Simulation summary

formula & space group & system & method & calculated minimum direct energy gap [eV] \\
\hline
gallium scandium oxide (GaScO$_3$) & #12 & (100) surface plane, 12.7 Å thick film & HSE06 hybrid DFT & 5.139 \\